compound, case, functional, remark, result
a free-standing (001) film of 8 cation layers cut from polar orthorhombic (Pca21) HfO2, "polar axis c, bare, faces named by its polarization as cut", r2SCAN on r2SCAN+rVV10 geometries, "not checked against measurements; the film left that phase as it relaxed, and what it became depends on the search", "excess energy per surface area (mean of both faces, relative to the crystal) 1.508 J/m²; energy relative to the bulk monoclinic (P21/c) phase 370.0 meV per cation; vacuum level at the polarization's positive face minus that at its negative face 0.00 eV"
unsupported 12-cation-layer (101) slab cleaved from ferroelectric o-ZrO2 (Pca21), "uncapped clean surfaces, c-axis polar, sides named for the polarization inherited from the bulk on cutting", PBEsol on r2SCAN+rVV10 geometries, "not checked against measurements; the film left that phase as it relaxed, and what it became depends on the search", "excess energy per surface area (mean of both faces, relative to the crystal) 1.732 J/m²; energy relative to the bulk monoclinic (P21/c) phase 386.4 meV per cation; vacuum level at the polarization's positive face minus that at its negative face 0.01 eV"
unsupported 4-cation-layer (001) slab cleaved from ferroelectric o-Hf0.5Zr0.5O2 (Pca21), "polar axis ∥ c, alternating Hf/Zr planes, 2 H2O added per face per 26 Å², +/− faces from as-cut P", PBEsol on r2SCAN+rVV10 geometries, "not checked against measurements; the film left that phase as it relaxed, and what it became depends on the search", "excess energy per surface area (mean of both faces, relative to the crystal and free H2O at 0 K) -0.229 J/m²; energy relative to the bulk monoclinic (P21/c) phase and free H2O at 0 K -38.7 meV per cation"